r2SCAN run on sodium digermanate [Ima2, no. 46] finished: magnetic moment = 0.00 μB/atom
r2SCAN run on YInS3 [Pnma, no. 62] finished: magnetic moment = 0.00 μB/atom
r2SCAN run on YCo4B2C [Cmmm, no. 65] finished: magnetic moment = 0.00 μB/atom
r2SCAN run on ZnBe4O5 [I-4, no. 82] finished: magnetic moment = 0.00 μB/atom
SCAN run on lutetium orthoaluminate perovskite finished: magnetic moment = 0.00 μB/atom
r2SCAN run on LiReO3 [Pnna] finished: magnetic moment = 0.00 μB/atom
r2SCAN+rVV10 run on Tl2TiSi3O9 [P63/m, no. 176] finished: magnetic moment = 0.00 μB/atom
r2SCAN run on NaCa4Mg2ScS8 [C2/m] finished: magnetic moment = 0.00 μB/atom
r2SCAN run on Cs4ZrTiAs4 [I222] finished: magnetic moment = 0.00 μB/atom
r2SCAN+rVV10 run on InGaS2 [R3m, no. 160] finished: magnetic moment = 0.00 μB/atom
r2SCAN run on TlRhGeSeS3 [R-3] finished: magnetic moment = 0.00 μB/atom
r2SCAN run on Cu2Ta2W2O11Te2 [I4/mmm, no. 139] finished: magnetic moment = 0.00 μB/atom
r2SCAN+rVV10 run on Th8FeCo6NiSb8 [F-43m, no. 216] (remark: the magnetic order is undecided) finished: magnetic moment = 0.00 μB/atom
r2SCAN run on CoTe3 [Pnnm, no. 58] finished: magnetic moment = 0.00 μB/atom
r2SCAN run on HfZr2Sn2N2 [R-3m] finished: magnetic moment = 0.00 μB/atom
r2SCAN+rVV10 run on Na2Zn2Al7P9 [R3m, no. 160] finished: magnetic moment = 0.00 μB/atom
r2SCAN+rVV10 run on Na26Li2Mg24RhBi25 [P4, no. 75] finished: magnetic moment = 0.00 μB/atom
r2SCAN+rVV10 run on Ag3SF [P-1] finished: magnetic moment = 0.00 μB/atom
r2SCAN run on YMg3(AsO4)(SO4)3 [P-4m2, no. 115] finished: magnetic moment = 0.00 μB/atom
r2SCAN run on TiFe40Zn7 [Cm, no. 8] (remark: the magnetic order is undecided) finished: magnetic moment = 2.15 μB/atom
r2SCAN run on Y2Re3Ir [R-3m, no. 166] finished: magnetic moment = 0.00 μB/atom
r2SCAN+U run on Rb7CuPu8Cl48 [P3, no. 143] (remark: the magnetic order is undecided) finished: magnetic moment = 0.00 μB/atom
r2SCAN run on Li2Sr3GeSe2 [P-3m1, no. 164] finished: magnetic moment = 0.00 μB/atom
r2SCAN run on LaMg10Ag2 [Fmmm, no. 69] finished: magnetic moment = 0.00 μB/atom